crystal  symmetry  functional  calculated lowest direct band-gap energy E_dir [eV]
In₄GaAl₃Sb₈  I4̄m2  HISS+SOC  0.791